Computed values

rev-vdW-DF2//r2SCAN+rVV10 predicts that the reaction [C8H17O3P]H* + MoCl5 → [C8H17O3P]MoCl4* + HCl at a full inhibitor layer of octylphosphonic acid (bound by OctPO3H2 + OH* → PC8H18O3* + H2O; 4.1 per nm²), less one molecule per cell, on a-SiO2 with a surface OH coverage of 4.1 per nm² (supercell area of 1.45 nm²) (remark: not checked against measurements; a chelated product may be lower; one patch of a glass that a learned potential made; the reference layer relaxed to a lower form; the slab has a lower form) has a reaction energy to the fully separated products, referenced to the separated reactants of 1.09 eV.

rev-vdW-DF2//r2SCAN+rVV10 gives the reaction [C6H6N]* + MoO2Cl2 → Cl* + [C6H6N]MoO2Cl at a full inhibitor layer of aniline (bound by aniline → C6H6N* + ½ H2; 3.9 per nm²), less one molecule per cell, on (110) face of molybdenum with a half monolayer of atomic oxygen adsorbed in threefold hollow positions (2×1 periodicity) (supercell area of 1.82 nm²) (remark: not checked against measurements) a reaction energy to the fully separated products, referenced to the separated reactants of 0.39 eV.

optB88-vdW//r2SCAN+rVV10 predicts that the reaction Y(MeCp)3 → C18H20Y* + H* (by C-H scission, on the surface's metal atoms; Y(MeCp)3 = tris(methylcyclopentadienyl)yttrium) at a full inhibitor layer of aniline (bound by aniline → C6H6N* + ½ H2; 4.5 per nm²) on clean TiN(100) (supercell area of 1.78 nm²) (remark: not checked against measurements; a product has no bond to the surface, and might desorb; other bonds change too) has an energy of the adsorbed products relative to the separated reactants of 0.95 eV.

rev-vdW-DF2//r2SCAN+rVV10 gives the reaction [C2H6N]* + HfCl4 → Cl* + [C2H6N]HfCl3* at a full inhibitor layer of (dimethylamino)trimethylsilane (bound by SiMe3(NMe2) → SiC3H9* + C2H6N*; 1.2 per nm²) on W(110), with half a layer of O in threefold hollows (2×1) (1.70 nm² cell) (remark: not checked against measurements; other bonds change too) an energy of the adsorbed products relative to the separated reactants of -1.58 eV and a reaction energy to the fully separated products, referenced to the separated reactants of 0.29 eV.

r2SCAN+rVV10 predicts that the reaction Si-H* + HfCp(NMe2)3 → Si-Hf(C5H5)(NMe2)2* + HNMe2 (HfCp(NMe2)3 = (cyclopentadienyl)tris(dimethylamido)hafnium) on β-Si3N4(0001) with a mixed termination of Si-H at 6.0 nm⁻² and NH at 6.0 nm⁻² (supercell area of 1.50 nm²) (remark: not checked against measurements) has a reaction energy to the fully separated products, referenced to the separated reactants of 0.88 eV.

r2SCAN+rVV10 gives the reaction Mo(CO)6 → Mo(CO)5* + CO* on clean TiC(100) (supercell area of 1.21 nm²) (remark: not checked against measurements) a reaction energy to the adsorbed products relative to the separated reactants (annealed surface) of -1.77 eV.

optB88-vdW//r2SCAN+rVV10 gives the reaction Ru(EtCp)2 → C14H17Ru* + H* (by C-H scission; Ru(EtCp)2 = bis(ethylcyclopentadienyl)ruthenium) at a full inhibitor layer of (3-aminopropyl)triethoxysilane (bound by APTES → SiC9H22NO3* + ½ H2; 1.3 per nm²), less one molecule per cell, on bare Ru(0001) (1.57 nm² cell) (remark: not checked against measurements) an energy of the adsorbed products relative to the separated reactants of -1.70 eV.

rev-vdW-DF2//r2SCAN+rVV10 predicts that the reaction Hacac → C5H8O2* (in which its C bonds to the surface's N; Hacac = acetylacetone (enol)) on distorted bare cubic TaN(100) surface (supercell area of 1.54 nm²) (remark: not checked against measurements; a structure isn't fully relaxed; its electronic state is in doubt; the ideal slab's distortion is peculiar to this cell) has an energy of the adsorbed products relative to the separated reactants of -1.90 eV.

rev-vdW-DF2//r2SCAN+rVV10 predicts that the reaction O-[C3H9Si]* + MoCl5 → O-MoCl4* + [C3H9Si]Cl at a full inhibitor layer of (dimethylamino)trimethylsilane (bound by SiMe3(NMe2) + H* → SiC3H9* + C2H7N; 2.3 per nm²), less one molecule per cell, on hydroxylated rutile SnO2(110), with 4.7 terminal OH and 4.7 bridging OH per nm² (1.29 nm² cell) (remark: not checked against measurements; sensitive to the slab's thickness) has an energy of the adsorbed products relative to the separated reactants of -1.20 eV and a reaction energy to the fully separated products, referenced to the separated reactants of -0.53 eV.

r2SCAN+rVV10 predicts that the reaction Si-H* + Ge2H6 → Si-GeH3* + GeH4 on Si(110), with one H on each top Si atom (1.25 nm² cell) (remark: not checked against measurements) has a reaction energy (from the separated reactants to the separated products, with the product in its lowest form found) of -0.06 eV.

optB88-vdW//r2SCAN+rVV10 gives the reaction HfCl4 → HfCl3* + Cl* at a full inhibitor layer of dichlorodimethylsilane (bound by SiMe2Cl2 + H* → SiC2H6Cl* + HCl; 3.3 per nm²), less one molecule per cell, on a-HfO2 with a surface OH coverage of 6.7 per nm² (supercell area of 1.19 nm²) (remark: not checked against measurements; one patch of a glass that a learned potential made) an energy of the adsorbed products relative to the separated reactants of -0.86 eV.

optB88-vdW//r2SCAN+rVV10 gives the reaction HfCp(NMe2)3 → Hf(NMe2)3* + C5H5* (HfCp(NMe2)3 = (cyclopentadienyl)tris(dimethylamido)hafnium) on bare NiAl(110) (0.92 nm² cell) (remark: not checked against measurements) a reaction energy to the adsorbed products relative to the separated reactants (annealed surface) of -1.05 eV.